compound & system & functional & remark & mean length of its Hf-O bonds to the surface (before the kick) [Å] & mean length of its Hf-F bonds to the surface (before the kick) [Å] & Hf-F bond length within the group (before the kick) [Å] & total Bader charge of the group (before the kick) [e] & Bader charge of the kicked Hf (before the kick) [e] & mean Bader charge of the F bonded to it (before the kick) [e] \\
\hline
rearranged form of amorphous HfO2 with F, then modified (O replaced by 2 F: 0.8 per nm²) & recoil ejection of HfF from the surface, HfF kicked collectively along the outward normal, 2 Hf–O + 5 Hf–F bonds to the surface, Hf depth 1.77 Å below the top atom, cell area 1.19 nm², 0 K & r2SCAN & a learned potential made the glass & 2.45 & 2.15 & 1.89 & 2.10 & 2.76 & -0.73 \\